| Crystal | Space group | System | Functional | Computed minimum direct energy gap [eV] | expt. |
|---|---|---|---|---|---|
| zinc-blende ZnSe | No. 216 | uniaxial strain ∥ [110]: +2.4%, transverse dimensions constant | HSE06@PBE | 2.191 | ZnSe (F-43m): band gap = 2.7 eV (p-type) |